1. Au3Sr7 (P6_3mc), Ba incorporated on the Sr sublattice (BaSr) (site 1 of 3), 7.14% Ba: r²SCAN+SOC electronic density of states near the Fermi level (within about 0.4 eV) 0.807 states/eV per atom
2. RhNb2(100) (I4/mcm), 6.2 Å film: DFT-PBEsol surface formation energy 2.64 J m⁻²
3. NiMg5 (P4/mmm): PET-OMat-S (machine-learned potential) elastic constant C44 36.78 GPa, VRH Poisson's ratio 0.268, speed of sound (longitudinal, polycrystalline) 5.381 km/s, speed of sound (shear waves, polycrystal) 3.031 km/s, θ_D from the mean sound velocity 372.4 K
4. MgLa2Zn3Ga4 (C222), Ge substituting for Ga (site 2 of 3), 1 in 12: DFT-PBEsol electronic density of states near the Fermi level (within about 0.4 eV) 0.323 states/eV per atom
5. Li2ZnSiSeSTe2 (P1): DFT-PBEsol enthalpy of formation -0.68 eV atom⁻¹
6. LaCsTeS (P1): DFT-r2SCAN volume per atom 38.4 Å3/atom
7. AlCsTe2(101) (I4/mcm), 13.9 Å film: vdW-DF3-opt2 electron affinity χ 2.51 eV
8. In2GeSiO7 (Cm), neutral Si-on-Ge antisite, 44-atom cell, from the pure elements: DFT-r2SCAN E_f -3.68 eV
9. EuC2(100) (I4/mmm), 9.5 Å film: DFT-r2SCAN electronic density of states near the Fermi level (within about 0.2 eV) 1.177 states/eV per atom, spin polarization near E_F 92.84 %, maximum site-projected spin moment 6.756 Bohr magnetons
10. Al5In2Sb7 (I-4m2), neutral Al vacancy (VAl) (site 3 of 3), 28-atom cell: DFT-PBEsol average outward displacement of the defect's nearest neighbors -0.395 Å, largest atomic shift in the host crystal 0.496 Å
11. Ga2CrNb6 (P31m), Cd incorporated on the Ga sublattice (CdGa), 1 in 6: OFR2 electronic density of states near the Fermi level (within about 0.4 eV) 0.891 states/eV per atom
12. CaO4Cl2, neutral O vacancy (VO) in a sheet, 28-atom cell: DFT-r2SCAN (remark: doubtful) ionization energy 4.90 eV